Calculated properties

wz-GaN with a cation-site Sc concentration of 33.3%, (0001)-oriented film at -3% epitaxial strain, biaxial, one Ga32Sc16N48 special quasirandom structure, uniform switching through the hexagonal layered (h-BN-type) phase
functional: PBEsol
spontaneous polarisation along c, taken as half the switched charge: 131.7 μC/cm2

wz-GaN with a cation-site Gd concentration of 16.7%, (0001)-oriented film at +1% epitaxial strain, biaxial, one Ga40Gd8N48 special quasirandom structure, uniform switching through the hexagonal layered (h-BN-type) phase
functional: LDA
spontaneous polarisation along c, taken as half the switched charge: 118.3 μC/cm2

wz-Ga0.75Sc0.25N with a cation-site Gd concentration of 4.17%, stress-free, one Ga34Sc12Gd2N48 SQS, homogeneous ferroelectric reversal along the path through the layered-hexagonal nonpolar reference
functional: r²SCAN
spontaneous polarisation along c, taken as half the switched charge: 117.5 μC/cm2

wurtzite AlN:Sc with 41.7% cation substitution and Sc columns running along the c axis, zero stress, Al28Sc20N48 supercell, homogeneous polarization switching via the layered hexagonal phase
functional: LDA
spontaneous polarisation along c, taken as half the switched charge: 95.4 μC/cm2

wz-ZnO with a cation-site Mg concentration of 33.3%, (0001)-oriented film at +3% epitaxial strain, biaxial, one Zn32Mg16O48 special quasirandom structure, uniform switching through the hexagonal layered (h-BN-type) phase
functional: r2SCAN+rVV10
spontaneous polarisation along c, taken as half the switched charge: 67.1 μC/cm2
average relative displacement of anions and cations on polarization reversal: 0.957 Å
path-averaged effective charge of an anion: -2.09 e

wz-GaN with a cation-site Sc concentration of 41.7%, (0001)-oriented film at -2% epitaxial strain, biaxial, one Ga28Sc20N48 special quasirandom structure, uniform switching through the hexagonal layered (h-BN-type) phase
functional: r2SCAN+rVV10
spontaneous polarisation along c, taken as half the switched charge: 122.4 μC/cm2
average relative displacement of anions and cations on polarization reversal: 1.275 Å
path-averaged effective charge of an anion: -2.94 e

wz-ZnO with a cation-site Mg concentration of 58.3%, stress-free, one Mg28Zn20O48 SQS, homogeneous ferroelectric reversal along the path through the layered-hexagonal nonpolar reference
functional: r2SCAN+rVV10
spontaneous polarisation along c, taken as half the switched charge: 79.5 μC/cm2
average relative displacement of anions and cations on polarization reversal: 1.160 Å
path-averaged effective charge of an anion: -2.01 e

wz-AlN with a cation-site B concentration of 4.17%, (0001)-oriented film at +3% epitaxial strain, biaxial, one Al46B2N48 special quasirandom structure, uniform switching through the hexagonal layered (h-BN-type) phase
functional: PBEsol
spontaneous polarisation along c, taken as half the switched charge: 121.3 μC/cm2

wurtzite AlN with B on 16.7% of the cation sites, (0001) film at -2% biaxial strain, one quasi-random Al40B8N48 cell, uniform polarization reversal through the layered hexagonal structure
functional: r2SCAN+rVV10
spontaneous polarisation along c, taken as half the switched charge: 152.3 μC/cm2
average relative displacement of anions and cations on polarization reversal: 1.206 Å
path-averaged effective charge of an anion: -2.93 e

wz-ZnO with a cation-site Mg concentration of 50%, (0001)-oriented film at -2% epitaxial strain, biaxial, one Zn24Mg24O48 special quasirandom structure, uniform switching through the hexagonal layered (h-BN-type) phase
functional: LDA
spontaneous polarisation along c, taken as half the switched charge: 92.0 μC/cm2

O-doped wurtzite Ga0.75Sc0.25N with O on 12.5% of anion sites and charge-compensating vacancies on 4.17% of cation sites, stress-free, one Ga34Sc12N42O6 SQS, homogeneous ferroelectric reversal along the path through the layered-hexagonal nonpolar reference
functional: r²SCAN
spontaneous polarisation along c, taken as half the switched charge: 109.5 μC/cm2

wurtzite GaN with Sc on 50% of the cation sites, (0001) film at -2% biaxial strain, one quasi-random Ga24Sc24N48 cell, uniform polarization reversal through the layered hexagonal structure
functional: r²SCAN
spontaneous polarisation along c, taken as half the switched charge: 115.6 μC/cm2

wurtzite-type ZnO, stress-free, uniform polarization reversal through the layered hexagonal structure
functional: LDA
spontaneous polarisation along c, taken as half the switched charge: 88.3 μC/cm2

wurtzite AlN with B on 8.33% of the cation sites, (0001) film at 0% biaxial strain, one quasi-random Al44B4N48 cell, uniform polarization reversal through the layered hexagonal structure
functional: LDA
spontaneous polarisation along c, taken as half the switched charge: 139.9 μC/cm2

wz-Al0.75Sc0.25N with a cation-site Ga concentration of 16.7%, (0001)-oriented film at -2% epitaxial strain, biaxial, one Al28Sc12Ga8N48 special quasirandom structure, uniform switching through the hexagonal layered (h-BN-type) phase
functional: r2SCAN+rVV10
spontaneous polarisation along c, taken as half the switched charge: 130.2 μC/cm2
average relative displacement of anions and cations on polarization reversal: 1.237 Å
path-averaged effective charge of an anion: -2.93 e

wz-ZnO with a cation-site Mg concentration of 16.7%, (0001)-oriented film at +3% epitaxial strain, biaxial, one Zn40Mg8O48 special quasirandom structure, uniform switching through the hexagonal layered (h-BN-type) phase
functional: r²SCAN
spontaneous polarisation along c, taken as half the switched charge: 70.4 μC/cm2

wz-Al0.67Sc0.33N with a cation-site Ga concentration of 8.33%, (0001)-oriented film at +2% epitaxial strain, biaxial, one Al28Sc16Ga4N48 special quasirandom structure, uniform switching through the hexagonal layered (h-BN-type) phase
functional: PBEsol
spontaneous polarisation along c, taken as half the switched charge: 93.7 μC/cm2

wz-Al0.67Sc0.33N with a cation-site Gd concentration of 2.08%, stress-free, one Al31Sc16GdN48 SQS, homogeneous ferroelectric reversal along the path through the layered-hexagonal nonpolar reference
functional: PBEsol
spontaneous polarisation along c, taken as half the switched charge: 106.9 μC/cm2

wz-GaN with a cation-site Sc concentration of 16.7%, (0001)-oriented film at 0% epitaxial strain, biaxial, one Ga40Sc8N48 special quasirandom structure, uniform switching through the hexagonal layered (h-BN-type) phase
functional: r2SCAN+rVV10
spontaneous polarisation along c, taken as half the switched charge: 126.2 μC/cm2
average relative displacement of anions and cations on polarization reversal: 1.242 Å
path-averaged effective charge of an anion: -2.99 e

Y-doped ferroelectric ZrO2 (Pca21, 6.25% cation substitution, 1.56% of O sites vacant for charge compensation) with dopants filling adjacent (001) cation planes one after another, zero stress, Zr30Y2O63 supercell, homogeneous polarization switching via the tetragonal phase
functional: r2SCAN+rVV10
spontaneous polarisation along c, taken as half the switched charge: 44.8 μC/cm2
average relative displacement of anions and cations on polarization reversal: 0.490 Å
path-averaged effective charge of an anion: -1.98 e

wz-Ga0.75Sc0.25N with a cation-site Gd concentration of 12.5%, stress-free, one Ga30Sc12Gd6N48 SQS, homogeneous ferroelectric reversal along the path through the layered-hexagonal nonpolar reference
functional: r2SCAN+rVV10
spontaneous polarisation along c, taken as half the switched charge: 107.7 μC/cm2
average relative displacement of anions and cations on polarization reversal: 1.133 Å
path-averaged effective charge of an anion: -3.03 e

wz-Al0.67Sc0.33N with a cation-site Ga concentration of 16.7%, (0001)-oriented film at +2% epitaxial strain, biaxial, one Al24Sc16Ga8N48 special quasirandom structure, uniform switching through the hexagonal layered (h-BN-type) phase
functional: r²SCAN
spontaneous polarisation along c, taken as half the switched charge: 100.1 μC/cm2

wz-Al0.75Sc0.25N with a cation-site B concentration of 8.33%, (0001)-oriented film at +3% epitaxial strain, biaxial, one Al32Sc12B4N48 special quasirandom structure, uniform switching through the hexagonal layered (h-BN-type) phase
functional: PBEsol
spontaneous polarisation along c, taken as half the switched charge: 101.9 μC/cm2

wz-GaN with a cation-site Gd concentration of 4.17%, stress-free, one Ga46Gd2N48 SQS, homogeneous ferroelectric reversal along the path through the layered-hexagonal nonpolar reference
functional: PBEsol
spontaneous polarisation along c, taken as half the switched charge: 130.8 μC/cm2